Within DFT (r2SCAN), the O interstitial in Al (Fm-3m) (108-site supercell) (remark: not checked against measurements) is found to have a stabilization energy relative to O sitting off-center in the Al vacancy (positive if more stable, any replaced atom going to the bulk) of 0.64 eV.
Within DFT (r2SCAN), the C interstitial in Ir (Fm-3m) (108-site supercell) (remark: not checked against measurements) is found to have a stabilization energy relative to C sitting off-center in the Ir vacancy (positive if more stable, any replaced atom going to the bulk) of 0.56 eV.
The N interstitial in Ta (Im-3m) (108-site supercell) was studied in DFT (r2SCAN) (remark: not checked against measurements), where its stabilization energy relative to N sitting off-center in the Ta vacancy (positive if more stable, any replaced atom going to the bulk) equals 2.80 eV.
Ti on the Al site in CuAl2 (I4/mcm) (θ phase structure, 96-site supercell) was studied in DFT (r2SCAN) (remark: not checked against measurements), where its site preference energy (by which it's more stable than Ti on Cu's site, in the Al-rich limit) equals 1.25 eV.